DFT results

compound  method  shortest distance across [Å]  interface dipole [eV]
I4/mcm W2B(001) on P-4m2 Ga2AsP(001) [zincblende (100)]  r2SCAN+rVV10  2.37  0.73
MgCu2 (100) on an InGaN2 (010) [wurtzite (10-10)] substrate  r2SCAN+rVV10  1.97  -0.21